crystal, case, method, remark, result
methylated amorphous SiO2 with 2.8 Si-CH3/nm² and 1.4 OH/nm² (model of SiOCH), "reaction CoCp(CO)2 → Co(C5H5)(CO)* + CO (CoCp(CO)2 = dicarbonyl(cyclopentadienyl)cobalt), cell footprint 1.45 nm², gas pressure set to 10 Pa", transition-state theory on rev-vdW-DF2//r2SCAN+rVV10, this method missed its lab check on sticking probabilities; one patch of a glass that a learned potential made; the slab may have a lower form; with estimated vibrations, "log10 of net reaction events per site per second at 150 °C, disregarding competing reactions -18.7; log10 of net reaction events per site per second at 250 °C, disregarding competing reactions -14.8; log10 of net reaction events per site per second at 350 °C, disregarding competing reactions -12.2; log10 of net reaction events per site per second at 450 °C, disregarding competing reactions -10.4"
bare (0001) face of ruthenium, "reaction RuO4 → RuO3* + O* at a full inhibitor layer of pyridine (bound by pyridine → pyridine*; 2.5 per nm²), less one molecule per cell,, cell footprint 1.57 nm², gas pressure set to 10 Pa", transition-state theory on optB88-vdW//r2SCAN+rVV10, "not checked against measurements; from a constrained structure, not a true saddle; its electronic state is in doubt; with estimated vibrations", "log10 of net reaction events per site per second at 150 °C, disregarding competing reactions 4.3; log10 of net reaction events per site per second at 250 °C, disregarding competing reactions 4.3; log10 of net reaction events per site per second at 350 °C, disregarding competing reactions 4.2"
amorphous Al2O3 surface bearing 7.2 OH groups per nm², "reaction O-H* + AlMe2(OiPr) → O-AlMe2* + iPrOH (AlMe2(OiPr) = isopropoxodimethylaluminium) at a full inhibitor layer of bis(dimethylamino)dimethylsilane (bound by SiMe2(NMe2)2 + H* → SiC4H12N* + C2H7N; 1.8 per nm²), less one molecule per cell,, cell footprint 1.11 nm², gas pressure set to 10 Pa", transition-state theory on rev-vdW-DF2//r2SCAN+rVV10, not checked against measurements; one patch of a glass that a learned potential made; the slab has a lower form; with estimated vibrations, "log10 of net reaction events per site per second at 150 °C, disregarding competing reactions 4.2; log10 of net reaction events per site per second at 250 °C, disregarding competing reactions 4.3; log10 of net reaction events per site per second at 350 °C, disregarding competing reactions 4.3"
a-Si3N4 with 4.3 NH2/nm² and 4.3 NH/nm², "reaction WCl5 → WCl5* (in which the surface's Si-N bond parts), cell footprint 1.16 nm², gas pressure set to 10 Pa", transition-state theory on rev-vdW-DF2//r2SCAN+rVV10, "this method missed its lab check on sticking probabilities; includes a surface proton's move; its edge-sharing tetrahedra may be unusually reactive; one patch of a glass that a learned potential made; the product can fall back, so it assumes a further step that takes 1 s; the slab has a lower form; with estimated vibrations", "log10 of net reaction events per site per second at 150 °C, disregarding competing reactions -6.3; log10 of net reaction events per site per second at 250 °C, disregarding competing reactions -5.2; log10 of net reaction events per site per second at 350 °C, disregarding competing reactions -4.4; log10 of net reaction events per site per second at 450 °C, disregarding competing reactions -4.8"
clean TiN (100) facet, "reaction RuO4 → RuO3* + O* at a full inhibitor layer of butanal (bound by butanal → C4H7O* + ½ H2; 5.6 per nm²), cell footprint 1.78 nm², gas pressure set to 10 Pa", transition-state theory on r2SCAN+rVV10, "not checked against measurements; a higher saddle may lie on the way; each molecule is taken to wait as the bound ion; from a constrained structure, not a true saddle; its electronic state is in doubt; other bonds change too; the adsorbed precursor is ionized, so this holds only at about one per cell; the inhibitors move aside, over an unknown barrier; the top may be a constrained point on the way into the layer; with estimated vibrations", "log10 of net reaction events per site per second at 150 °C, disregarding competing reactions 2.2; log10 of net reaction events per site per second at 250 °C, disregarding competing reactions 2.2; log10 of net reaction events per site per second at 350 °C, disregarding competing reactions 2.0"
bare (111) face of platinum, "reaction [C5H14NSi]* + HfCl4 → Cl* + [C5H14NSi]HfCl3* at a full inhibitor layer of (dimethylamino)trimethylsilane (bound by SiMe3(NMe2) → SiC5H14N* + ½ H2; 1.8 per nm²), cell footprint 1.67 nm², gas pressure set to 10 Pa", transition-state theory on rev-vdW-DF2//r2SCAN+rVV10, "not checked against measurements; from a constrained structure, not a true saddle; the product can fall back, so it assumes a further step that takes 1 s; the top may be a constrained point on the way into the layer; with estimated vibrations", "log10 of net reaction events per site per second at 150 °C, disregarding competing reactions -5.9; log10 of net reaction events per site per second at 250 °C, disregarding competing reactions -7.1; log10 of net reaction events per site per second at 350 °C, disregarding competing reactions -8.0"
bare (111) face of copper, "reaction HfCp(NMe2)3 → C11H22HfN3* + H* (by C-H scission; HfCp(NMe2)3 = (cyclopentadienyl)tris(dimethylamido)hafnium) at a full inhibitor layer of 1,2,4-triazole (bound by triazole → C2H2N3* + ½ H2; 5.4 per nm²), less one molecule per cell,, cell footprint 1.48 nm², gas pressure set to 10 Pa", transition-state theory on optB88-vdW//r2SCAN+rVV10, "not checked against measurements; assumes that the H is carried off; the inhibitors move aside, over an unknown barrier; with estimated vibrations", "log10 of net reaction events per site per second at 150 °C, disregarding competing reactions 3.8; log10 of net reaction events per site per second at 250 °C, disregarding competing reactions 4.0; log10 of net reaction events per site per second at 350 °C, disregarding competing reactions 3.5"
bare (110) face of tungsten, "reaction WCl5 → WCl4* + Cl* at a full inhibitor layer of (dimethylamino)trimethylsilane (bound by SiMe3(NMe2) → SiC5H14N* + ½ H2; 2.0 per nm²), less one molecule per cell,, cell footprint 1.48 nm², gas pressure set to 10 Pa", transition-state theory on optB88-vdW//r2SCAN+rVV10, "not checked against measurements; from a constrained structure, not a true saddle; other bonds change too; the product can fall back, so it assumes a further step that takes 1 s; with estimated vibrations", "log10 of net reaction events per site per second at 250 °C, disregarding competing reactions 4.0; log10 of net reaction events per site per second at 400 °C, disregarding competing reactions 3.4; log10 of net reaction events per site per second at 550 °C, disregarding competing reactions 2.9"